DFT (LDA) gives Ag2CaSe2 [No. 164] a bulk modulus K of 69 GPa.